First-principles data

With transition-state theory on rev-vdW-DF2//r2SCAN+rVV10, we obtain for the etch step (*Si)SiH(OH)2 → *SiH + Si(OH)2(g) (Si(OH)2 leaving) on Si(111) with one H on each top Si atom (A = 1.15 nm² per surface cell) (remark: r2SCAN+rVV10 missed its lab check on barriers) a log10[k(25 °C)/s⁻¹] for crossing the barrier of -20.2, a log10[k(250 °C)/s⁻¹] for crossing the barrier of -6.0 and a log10[k(600 °C)/s⁻¹] for crossing the barrier of 1.6.
With transition-state theory on rev-vdW-DF2//r2SCAN+rVV10, we obtain for the reaction SiH3CH3(g) → SiH3* + CH3* (dissociative adsorption) at neighbouring atoms of two dimers in one row (bare Ge and bare Ge) on Si(001)-(2×1) with all other surface sites capped by H (lateral cell area of 2.36 nm²) (remark: r2SCAN+rVV10 missed its lab check on barriers) a base-10 logarithm of the rate constant (s⁻¹) at 800 °C, with the adsorbed state as the initial state of 6.3 and a base-10 logarithm of the rate constant (s⁻¹) at 1000 °C, with the adsorbed state as the initial state of 7.2.